First-principles data

the RbYS2(0001)/RbLuO2(0001) heterojunction, coincidence cell 2 was studied in r2SCAN+rVV10 with HSE06 band edges, where its valence band offset E_v(film) − E_v(substrate) equals 0.372 eV and its conduction band offset E_c(film) − E_c(substrate) equals -1.58 eV.
Within r2SCAN+rVV10 with HSE06 band edges, the ZnF2(100)/Ca3WO6(010) heterojunction is found to have a valence band offset E_v(film) − E_v(substrate) of -1.72 eV and a conduction band offset E_c(film) − E_c(substrate) of -0.182 eV.
Within r2SCAN+rVV10 with HSE06 band edges, the Ar(100)/4H SiC(11-20) heterojunction is found to have a valence band offset E_v(film) − E_v(substrate) of -4.76 eV and a conduction band offset E_c(film) − E_c(substrate) of 2.51 eV.
Within r2SCAN+rVV10 with HSE06 band edges, the hexagonal BN(0001)/cubic ZnS(110) heterojunction is found to have a valence band offset E_v(film) − E_v(substrate) of -0.0571 eV and a conduction band offset E_c(film) − E_c(substrate) of 2.06 eV.
the LiI(100)/Li2PdO2(001) heterojunction was studied in r2SCAN+rVV10 with HSE06 band edges, where its valence band offset E_v(film) − E_v(substrate) equals -0.458 eV and its conduction band offset E_c(film) − E_c(substrate) equals 1.26 eV.
Within r2SCAN+rVV10 with HSE06 band edges, P4/nmm NaMgAs(101) on P-1 HfZrO4(110) [baddeleyite (110)] is found to have a valence band offset E_v(film) − E_v(substrate) of 3.09 eV and a conduction band offset E_c(film) − E_c(substrate) of -0.526 eV.
Within r2SCAN+rVV10 with HSE06 band edges, the LiF(100)/InGaZnO4(11-20) heterojunction is found to have a valence band offset E_v(film) − E_v(substrate) of -2.85 eV and a conduction band offset E_c(film) − E_c(substrate) of 6.01 eV.
Within r2SCAN+rVV10 with HSE06 band edges, the LiF(100)/ScF3(110) heterojunction, coincidence cell 3 is found to have a valence band offset E_v(film) − E_v(substrate) of 0.261 eV and a conduction band offset E_c(film) − E_c(substrate) of 3.32 eV.
Within r2SCAN+rVV10 with HSE06 band edges, P63mc AlN(10-10) on Pmc21 AlInN2(100) [wurtzite (11-20)], fit 2 is found to have a valence band offset E_v(film) − E_v(substrate) of -0.259 eV and a conduction band offset E_c(film) − E_c(substrate) of 2.87 eV.
the MgGeO3(110)/TlCl(110) heterojunction was studied in r2SCAN+rVV10 with HSE06 band edges, where its valence band offset E_v(film) − E_v(substrate) equals -1.54 eV and its conduction band offset E_c(film) − E_c(substrate) equals 0.776 eV.
Within r2SCAN+rVV10 with HSE06 band edges, the TiO2(110) (P42/mnm)/BaAl2Te4(100) heterojunction is found to have a valence band offset E_v(film) − E_v(substrate) of -2.59 eV and a conduction band offset E_c(film) − E_c(substrate) of -1.23 eV.
the KErS2(10-11)/SnO2(100) heterojunction was studied in r2SCAN+rVV10 with HSE06 band edges (remark: 4f levels left out), where its valence band offset E_v(film) − E_v(substrate) equals 2.24 eV and its conduction band offset E_c(film) − E_c(substrate) equals 2.58 eV.
Fm-3m LiBr(100) on Fddd RuAl2(001) was studied in r2SCAN+rVV10 with HSE06 band edges, where its valence band offset E_v(film) − E_v(substrate) equals -3.75 eV and its conduction band offset E_c(film) − E_c(substrate) equals 1.79 eV.
the Li3TaO4(001)/cubic CuI(100) heterojunction was studied in r2SCAN+rVV10 with HSE06 band edges, where its valence band offset E_v(film) − E_v(substrate) equals -2.91 eV and its conduction band offset E_c(film) − E_c(substrate) equals 0.690 eV.
the CaI2(0001)/BaI2(001) heterojunction was studied in r2SCAN+rVV10 with HSE06 band edges, where its valence band offset E_v(film) − E_v(substrate) equals -1.20 eV and its conduction band offset E_c(film) − E_c(substrate) equals -0.815 eV.
Within r2SCAN+rVV10 with HSE06 band edges, Pm-3m ScF3(100) on Pnma CsPbBr3(010) is found to have a valence band offset E_v(film) − E_v(substrate) of -4.54 eV and a conduction band offset E_c(film) − E_c(substrate) of 2.59 eV.